First-principles data

Formula	Space group	Case	Method	Remark	Result
Al2SeS	P-6m2	+2.4% biaxial strain in the (0001) plane, other dimensions held	PBE+D3(BJ)	-	energy relative to the unstrained cell 9.905 meV/atom; mean in-plane stress, positive in tension 2.802 GPa
tetragonal strontium hafnate	I4/mcm	-1.5% biaxial strain in the (001) plane	MACE-MPA-0+D3(BJ) (machine-learned potential)	-	energy relative to the unstrained cell 5.914 meV/atom; mean in-plane stress, positive in tension -4.740 GPa
selenium (Se)	Pmma	+1.5% biaxial strain in the (010) plane	PBEsol	doubtful	energy relative to the unstrained cell 3.441 meV/atom
W7Mo	P-4m2	-1% uniaxial strain along [110]	PBEsol	-	energy relative to the unstrained cell 1.665 meV/atom; uniaxial stress, positive in tension -3.241 GPa
Ga5P2Bi3	Imm2	-3% biaxial strain in the (100) plane	PBE	-	energy relative to the unstrained cell 15.79 meV/atom; mean in-plane stress, positive in tension -3.004 GPa
2H-CuScO2	P63/mmc	-3% biaxial strain in the (0001) plane	rigid-ion Morse (force field)	-	energy relative to the unstrained cell 20.74 meV/atom; mean in-plane stress, positive in tension -9.208 GPa
delafossite CuInO2	R-3m	+0.8% biaxial strain in the (11-20) plane	SevenNet-l3i5 (machine-learned potential)	-	energy relative to the unstrained cell 1.346 meV/atom; mean in-plane stress, positive in tension 1.889 GPa
In6As5N	P31m	+2.4% biaxial strain in the (0001) plane	PET-OMat-S+D3(BJ) (machine-learned potential)	-	energy relative to the unstrained cell 10.74 meV/atom; mean in-plane stress, positive in tension 2.674 GPa